1. rutile-type TiO$_2$ with 1 Ba and 2 Ta substituted on the Ti sublattice per 8-formula-unit cell, lowest arrangement found, stress-free, space group Cm, the ideal rutile cell's axes a ≤ b: PBEsol on r2SCAN+rVV10 geometries (remark: not checked against measurements; the rutile cell is probably only metastable; the rutile cell is partly reconstructed) mean Born effective charge of Ta along a 6.07 e, mean Born effective charge of Ta along b 6.07 e, mean Born effective charge of Ta along c 8.42 e, mean Born effective charge of Ti along a 4.77 e, mean Born effective charge of Ti along b 4.77 e, mean Born effective charge of Ti along c 5.63 e
2. loss of AsH$_3$ from BCl(AsH$_3$) to give BCl in the gas phase: PBE0-D3(BJ)//ωB97X-D3(BJ) (remark: not checked against measurements; the neutral has a lower form) bond dissociation energy at 0 K 0.09 eV
3. m-hafnium oxide, substitutional molybdenum on the hafnium site (Mo$_{Hf}$), charge 0, spin 1, about C1 symmetry, nucleus: Mo with 7 O at 2.01 to 2.19 Å, part of the defect and with the most spin: PBEsol on HSE06 geometries (remark: not checked against measurements; the sign means little, as η is near 1) quadrupole coupling eQVzz/h of ⁹⁵Mo -3.90 MHz
4. SiO2 on Si0.75Ge0.25(001) strained to Si, Si dangling bond (backed by two Si and one Ge, a centre of the Pb family) near the interface, 0.9 Å into the Si0.75Ge0.25 from interface 1, total charge 0, reaction: Si-H + H′2 → Si-H′ + HH′: HISS (remark: one path at one site in one model; the same calculation in HSE06 missed its lab check) forward barrier 2.71 eV, reverse barrier 2.61 eV, reaction energy (final less initial state) 0.10 eV